| formula | symmetry | case | method | remark | result | expt. |
|---|---|---|---|---|---|---|
| GdOH | P4/nmm | - | r2SCAN meta-GGA | - | GH 90.62 GPa; polycrystalline Young's modulus (Hill) 223.5 GPa; C11 297.9 GPa; C12 58.26 GPa; C13 79.37 GPa; C33 231.4 GPa | - |
| TaO | R-3m | at 4 GPa | DFT (PBEsol) | - | min. optical phonon freq. at Γ (imag. as negative) 188.8 1/cm | - |
| BaLuTe2 | R-3m | - | DFT (PBEsol) | without LO-TO splitting | highest optical phonon frequency at Γ 140 1/cm | - |
| Ti3NbAl2C2 | P3m1 | - | OFR2 | - | cell volume per atom 14 Å3/atom | - |
| Cd4S2SeTe | R3m | uniaxial [1-100] strain of +1.5% | DFT (PBEsol) | - | cell volume per atom 28 Å3/atom | - |
| Lu3NbO7 | Cmcm | - | r²SCAN+D3(BJ)-ATM | - | min. optical phonon freq. at Γ (imag. as negative) -88.85 1/cm; mean electronic dielectric constant ε∞ 4.682; static refractive index n(0) averaged over directions 2.164 | - |
| NaTaOCl4 | C2 | - | rVV10 | without LO-TO splitting | highest optical phonon frequency at Γ 484 1/cm | - |
| YNi3Al4 | Im-3m | - | DFT-LDA | - | cell volume per atom 14 Å3/atom | - |
| AlAsO4 | Cmcm | - | GW (G0W0@HSE06) | - | calculated band gap 6.6 eV | - |
| Ba2Nb2O7 | C2/m | uniaxial [010] strain of +1.5% | mBEEF | - | calculated band gap 4.9 eV | - |
| SrSnC | P4/nmm | - | DFT (PBEsol) | - | cell volume per atom 22 Å3/atom | - |
| WPt5 | P4/mmm | - | HISS | - | calculated band gap 0.0 eV | - |
| TiMnSb | P4/nmm | - | HISS+SOC | - | density of states N(E) averaged over approximately EF ± 0.2 eV 0.269 states/eV per atom | - |
| HfFeIrGa | F-43m | - | r2SCAN meta-GGA | - | cell volume per atom 15 Å3/atom | - |
| BaAu2Sn2 | P21/m | - | HSE03+SOC | - | calculated band gap 0.0 eV | - |
| Cd3ZnTe4 | Amm2 | uniaxial [100] strain of +1.5% | r2SCAN meta-GGA | without LO-TO splitting | highest optical phonon frequency at Γ 161 1/cm | - |
| SrSe | P63/mmc | - | r2SCAN meta-GGA | - | min. optical phonon freq. at Γ (imag. as negative) 79.36 1/cm; mean phonon thermal conductivity κph at a temperature of 300 K 6.694 W/(m·K); lattice thermal conductivity perpendicular to the c axis at 300 K 6.862 W/(m·K); κL along the c axis at 300 K 6.360 W/(m·K); average lattice thermal conductivity of the isotopically pure crystal at 300 K 6.967 W/(m·K) | - |
| LaCo2Ge2 | I4/mmm | - | optB88-vdW | without LO-TO splitting | highest optical phonon frequency at Γ 275 1/cm | - |
| Hg2SSe | P-4m2 | - | DFT (PBEsol) | without LO-TO splitting | highest optical phonon frequency at Γ 227 1/cm | - |
| TiCuZnIn | F-43m | - | BEEF-vdW | - | min. optical phonon freq. at Γ (imag. as negative) 129.5 1/cm | - |
| Sc6SiGeC2 | Fm-3m | (001)-plane biaxial strain: +0.8% | HSE06 hybrid DFT | - | min. optical phonon freq. at Γ (imag. as negative) 84.62 1/cm | - |
| trigonal Se | P3121 | +1.6% biaxial strain in the (11-20) plane | rMGGAC | - | calculated band gap 1.4 eV | unstrained Se (hexagonal, P3121): band gap = 1.77 eV |
| Cs2Sn2Br3Cl2I | Amm2 | - | SevenNet-l3i5 (machine-learned potential) | doubtful | highest Gamma-point phonon wavenumber of the calculated cell 145.4 1/cm | - |
| TiSi2-type RuAl2 | - | uniaxial [010] strain of -1.5% | MACE-MPA-0 (machine-learned potential) | - | strain energy 2.894 meV per atom; uniaxial stress (tension positive) -4.522 GPa | - |
| BaRh2As | R-3m | - | MACE-MPA-0 (machine-learned potential) | - | min. optical phonon freq. at Γ (imag. as negative) 47.83 1/cm | - |
| GaSc3N3As | P3m1 | - | HSE12s | - | cell volume per atom 16 Å3/atom | - |
| Ru2Cu | I4/mmm | - | WC | - | density of states N(E) averaged over approximately EF ± 0.2 eV 0.738 states/eV per atom; mean Fermi velocity ⟨vF⟩ 5.039 10⁵ m/s | - |
| TaNb2VC4 | P3m1 | - | r2SCAN meta-GGA | - | ΔEf -0.3 eV per atom | - |
| Cd4SSeTe2 | P-42m | - | PET-MAD-S 1.6 (machine-learned potential) | - | bulk modulus K 44 GPa | - |
| Ba2YTaO6 | C2/m | - | r2SCAN meta-GGA | - | cell volume per atom 15 Å3/atom | - |
| BaPtAl3 | I4mm | - | HSE06 hybrid DFT | - | bulk modulus K 72 GPa | - |
| KLu2NbO6 | C2/m | - | DFT (PBEsol) | - | cell volume per atom 13 Å3/atom | - |